formula & symmetry & case & method & VBM depth below vacuum [eV] \\
\hline
Ag$_{2}$VO$_{2}$(PO$_{4}$) & C2/m, no. 12 & (201) facet, 2 Ag termination above O, from the bulk band edges & hybrid DFT (HSE06) & 7.5 \\
Cu$_{3}$PSe$_{4}$ (101) & I-42m, no. 121 & half a plane of Cu termination above Se and Cu, from the bulk band edges & DFT (r2SCAN) & 4.6 \\
Ba4Si2Te5Se3 & P1 & (100) surface, ending in Te (out of TeSe) over Ba2SiTe2, from the bulk band edges & hybrid DFT (HSE06) & 5.7 \\
AgF (0001) & P6$_{3}$/mmc, no. 194 & half a plane of F termination above Ag, from the bulk band edges & hybrid DFT (HSE06) & 8.2 \\